{"formula": "LuScB2O6", "sg": "R-3, #148", "case": "+1% uniaxial strain along [0001], other dimensions held", "xc": "CAM-B3LYP", "remark": "without LO-TO splitting", "highest zone-center phonon frequency [cm⁻¹]": 1262}